Task: estimate the DFT-HSE06 result for migration of the Co interstitial in rutile tin dioxide (charge state +2, unpaired electrons: 3) (remark: this method missed its lab check).
Answer: migration barrier along [0 0 1] 0.23 eV

Q: What does DFT-r2SCAN give for vacancy-assisted diffusion of substitutional B on Ga sites in wurtzite gallium nitride in P6_3mc (charge state -3)?
A: The Em (3D) is 2.06 eV and the max. ETS over solute jumps is 2.06 eV.

Task: estimate the RPA+ on HSE06's orbitals result for migration of the P interstitial in ordered zinc-blende Si0.5Ge0.5 (charge state -1).
Answer: Em (3D) 0.64 eV

Task: estimate the DFT-r2SCAN result for migration of the Si interstitial in tetragonal strontium titanate in I4/mcm (charge state +4).
Answer: Em (3D) 1.46 eV